1. W (Im-3m), O_i migration, p(H2O) = p(H2) = 1 bar, assuming a dilute solution and no compound formation: PBEsol + harmonic transition-state theory on rescaled r²SCAN geometries and vibrations (remark: the same calculation in r2SCAN missed its lab check on diffusivities) log10 of the permeability in atoms/(m s) (100 °C) -24.1, log10 of the permeability in atoms/(m s) (400 °C) -4.3, log10 of the permeability in atoms/(m s) (800 °C) 5.0
2. Ta (Im-3m), F migration by the interstitial mechanism, under 1 bar of F2, as if the solution stayed dilute and no compound formed: r²SCAN+rVV10 + harmonic transition-state theory on rescaled r²SCAN geometries and vibrations (remark: not checked against measurements; beyond the dilute limit, so only a formal value) log10 of the permeability in atoms/(m s) (100 °C) 36.9, log10 of the permeability in atoms/(m s) (400 °C) 28.5, log10 of the permeability in atoms/(m s) (800 °C) 24.6
3. AlNi (Pm-3m), Cl_i migration, p(HCl) = p(H2) = 1 bar, assuming a dilute solution and no compound formation: r²SCAN + harmonic transition-state theory (remark: not checked against measurements; the small cell strains the interstitial, raising its energy; the small cell strains the saddle, raising its energy) log10 of the permeability in atoms/(m s) (100 °C) -77.5, log10 of the permeability in atoms/(m s) (400 °C) -35.2, log10 of the permeability in atoms/(m s) (800 °C) -15.5
4. Pt (Fm-3m), C migration by the interstitial mechanism, under 1 bar each of CH4 and H2, as if the solution stayed dilute and no compound formed: RPBE + harmonic transition-state theory on rescaled r²SCAN geometries and vibrations (remark: the same calculation in r2SCAN missed its lab check on diffusivities; run without spin, though r2SCAN would give the crystal moments) log10 of the permeability in atoms/(m s) (100 °C) -20.8, log10 of the permeability in atoms/(m s) (400 °C) 0.9, log10 of the permeability in atoms/(m s) (800 °C) 11.2